First-principles data

Calculations on Srᵢ (q = 0) in Pt₃IrSr₂Ge₄ [P4̄m2] (30-site supercell) with DFT (r2SCAN) yield a largest shift of a host atom of 1.151 Å.